Computed values

DD-PBE0 on HSE06 geometries predicts that a defect pair of an Y dopant on a Hf site and the O vacancy in m-HfO2 (charge 0, spin 1/2, on the O site with 3 Hf at a mean 2.08 Å, about C1 symmetry, nucleus: Hf with 6 O at 2.03 to 2.22 Å, with the most spin) (remark: hardly checked against measurements for such a metal; the orbital term is left out, and may be large; the isotropic part lacks core polarization) has a ¹⁷⁷Hf isotropic hyperfine parameter a_iso of 173 MHz and an axial part (A∥ − A_iso)/2 of the ¹⁷⁷Hf hyperfine tensor of 14.2 MHz.